Simulation summary

PBEsol run on K2Mg3SnP4 (C222) finished: lowest zone-center optical phonon frequency (negative if imaginary) = 52.56 cm⁻¹, mean electronic dielectric constant ε∞ = 6.957, κl,avg (300 K) = 1.311 W/m-K, isotropic average of the lattice thermal conductivity tensor at 300 K in the absence of isotopic disorder = 1.326 W/m-K, long-wavelength refractive index n∞ averaged over polarisation directions = 2.638
PBEsol run on Pb4HgSe2Te3 (R3m) finished: lowest zone-center optical phonon frequency (negative if imaginary) = 25.23 cm⁻¹
PBEsol run on Cs2KMoBrF5 (I4mm), +3% biaxial strain in the (001) plane finished: lowest zone-center optical phonon frequency (negative if imaginary) = 45.88 cm⁻¹
PBEsol run on YScIrZn (F-43m) finished: lowest zone-center optical phonon frequency (negative if imaginary) = 81.02 cm⁻¹, dimensionless electron–phonon coupling λel-ph = 0.426, electronic MFP λe (T = 300 K) = 5.652 nm